Q: What does r2SCAN meta-GGA give for Ca3Au2Zn2P4 [P-3m1]?
A: The states at the Fermi level per eV per atom of its element (Ca 3d) is 0.086, the states at the Fermi level per eV per atom of its element (Au 5d) is 0.009, the states at the Fermi level per eV per atom of its element (Zn 3d) is 0.002 and the states at the Fermi level per eV per atom of its element (P 3p) is 0.025.

Task: estimate the r2SCAN meta-GGA result for TiNi6Ge [P4/mmm].
Answer: reflectance (450 nm) 63 %, reflectance (550 nm) 64 %, reflectance (633 nm) 69 % and reflectance (650 nm) 69 %

Task: estimate the r2SCAN meta-GGA result for Sr2Ir3PtSb4 [P-4m2].
Answer: absorption of a small sphere in water (400 to 700 nm) 26 μm²/μm³ and absorption of a small sphere in water (700 to 1350 nm) 6.9 μm²/μm³

Task: estimate the r2SCAN+rVV10 result for Cs4RbK3Br8 [R-3m].
Answer: electron effective mass 0.39 electron masses

Q: What does r2SCAN+rVV10 give for CuAgGa2Po2Se2 [C2]?
A: The mean Bader charge (Cu) is 0.31 e, the mean Bader charge (Ag) is 0.20 e, the mean Bader charge (Ga) is 0.76 e, the mean Bader charge (Po) is -0.28 e and the mean Bader charge (Se) is -0.73 e.

Task: estimate the r2SCAN meta-GGA result for CuPdPt2O6 [Cmmm].
Answer: theoretical band gap with spin-orbit coupling 0.00 eV

Q: What does r2SCAN+U give for Ti5NbO12 [C2/m]?
A: The field gradient Vzz (Nb) is -4.60 ×10²¹ V/m², the field gradient's asymmetry (Nb) is 0.72, the quadrupole coupling size (Nb) is 35.6 MHz and the highest NQR line (Nb) is 5.67 MHz.

Q: What does r2SCAN meta-GGA give for FeAuAl2 [P4/mmm]?
A: The interband ε2 (3 eV) is 13 and the interband ε2 (5 eV) is 9.7.

Task: estimate the r2SCAN meta-GGA result for Ti6NbZn [P4/mmm].
Answer: magnetic moment 0.00 μB per atom

Q: What does r2SCAN meta-GGA give for YZnB5O10 [P2_1/c]?
A: The nearest neighbours (B–O) is 1.34 Å, the nearest neighbours (Zn–O) is 2.03 Å and the nearest neighbours (Y–O) is 2.25 Å.

Task: estimate the r2SCAN+rVV10 result for Ba3CeS7 [Imm2].
Answer: distance to the next valence band 0.13 eV

Q: What does r2SCAN meta-GGA give for Sr3BiO6 [R-3]?
A: The states at Fermi level with spin-orbit coupling is 0.63 per eV per atom.

Task: estimate the r2SCAN meta-GGA result for V2CrCo3Ga2 [Pn-3m].
Answer: permittivity at 633 nm (ε1) 31 and permittivity at 633 nm (ε2) 28

Task: estimate the r2SCAN meta-GGA result for LaRhGa5 [P4/mmm].
Answer: formation energy -0.59 eV per atom

Task: estimate the r2SCAN+rVV10 shifted to the HSE06 gap result for Tl3Ce2ScS6 [C2/m].
Answer: refractive index at 589 nm (along a) 2.55, refractive index at 589 nm (along b) 2.56 and refractive index at 589 nm (perpendicular to the ab plane) 2.60

Task: estimate the r2SCAN meta-GGA result for MnCo3C [Pm-3m].
Answer: formation energy 0.03 eV per atom

Task: estimate the r2SCAN shifted to the HSE06 gap result for MgPt3(SO4)6 [R3].
Answer: refractive index at 589 nm (across c) 2.25 and refractive index at 589 nm (along c) 2.31

Task: estimate the HSE06 hybrid DFT result for CsNa5Se3 [Cmcm].
Answer: theoretical band gap 2.90 eV

Task: estimate the r2SCAN+U result for Ba4NiSbO8 [Cmmm].
Answer: hole mass (along a) 1.9 m_e, hole mass (along c) 2.9 m_e and hole mass (along b) 14 m_e

Q: What does r2SCAN+U give for CoInGa2O6 [C2/c]?
A: The mean Bader basin volume (Co) is 7.9 Å³, the mean Bader basin volume (In) is 11.3 Å³, the mean Bader basin volume (Ga) is 8.8 Å³ and the mean Bader basin volume (O) is 13.1 Å³.

Q: What does r2SCAN+U give for SrCo(CO3)2 [P-1]?
A: The nearest neighbours (C–O) is 1.29 Å, the nearest neighbours (Co–O) is 2.10 Å and the nearest neighbours (Sr–O) is 2.54 Å.

Q: What does r2SCAN+rVV10 give for C22H28Ag2N4O10S2 [P-1]?
A: The elastic constant (C44) is 12.5 GPa, the elastic constant (C55) is 28.2 GPa, the elastic constant (C66) is 5.4 GPa, the elastic constant (C14) is 6.6 GPa, the elastic constant (C15) is -12.8 GPa and the elastic constant (C16) is -4.4 GPa.

Task: estimate the r2SCAN meta-GGA result for Nb2WCo9 [P4/mmm].
Answer: nearest neighbours (Co–Co) 2.51 Å, nearest neighbours (W–Co) 2.51 Å and nearest neighbours (Nb–Co) 2.55 Å

Q: What does r2SCAN meta-GGA give for TiRhPdCu [Pmmm]?
A: The electrons per atom (filled shells, Ti 3d) is 2.8, the band centre from the Fermi level (filled shells, Ti 3d) is -3.15 eV, the electrons per atom (filled shells, Rh 4d) is 8.4, the band centre from the Fermi level (filled shells, Rh 4d) is -3.19 eV, the electrons per atom (filled shells, Pd 4d) is 9.3 and the band centre from the Fermi level (filled shells, Pd 4d) is -4.10 eV.

Task: estimate the r2SCAN meta-GGA result for Ca6AuZn5 [Cmmm].
Answer: mean Bader charge (Ca) 1.31 e, mean Bader charge (Au) -1.74 e and mean Bader charge (Zn) -1.22 e

Q: What does HSE06 hybrid DFT give for Tl3DyBi2S6 [C2/m] (remark: 4f levels left out)?
A: The theoretical least direct gap is 1.95 eV.

Q: What does r2SCAN+rVV10 give for RbTl2ZnBr5 [I4/mcm]?
A: The nearest neighbours (Zn–Br) is 2.40 Å, the nearest neighbours (Tl–Br) is 3.29 Å and the nearest neighbours (Rb–Br) is 3.60 Å.

Task: estimate the r2SCAN meta-GGA result for SrRh2B2 [I4/mmm].
Answer: reflectance (450 nm) 35 %, reflectance (550 nm) 39 %, reflectance (633 nm) 39 % and reflectance (650 nm) 38 %

Task: estimate the r2SCAN+U result for FeGeSbO6 [P-31c].
Answer: Neel temperature 58 K, mean field temperature 75 K, Curie Weiss temperature -83 K, magnon bandwidth 8.2 meV, fastest magnon speed 5.4 km/s and slowest magnon speed 4.0 km/s

Q: What does r2SCAN meta-GGA give for KCa3RhO6 [R-3c]?
A: The volume is 13.1 Å³ per atom.

Q: What does r2SCAN meta-GGA give for HfNbFe2 [Fm-3m]?
A: The states at the Fermi level is 0.65 per eV per atom.

Q: What does r2SCAN meta-GGA give for Si(PO4)(OH) [C2/c]?
A: The density is 3.30 g/cm³.